{"compound": "bilayer of ZrSSe (S-Zr-Se from the bottom) on GaSe with its upper layer shifted 5/6 of the cell's long diagonal from AbbA AcB stacking", "system": "bottom-to-top lettering, capital letters mark anions, one common strained lattice for all layers, AbbA BaC registry at 1/3", "method": "r²SCAN+rVV10", "remark": "not checked against measurements", "energy relative to AbbA BaC stacking [meV per unit cell]": 34.42, "interlayer spacing between the facing atomic planes [Å]": 3.481, "electrostatic potential step (vacuum above minus below) [mV]": -165.8}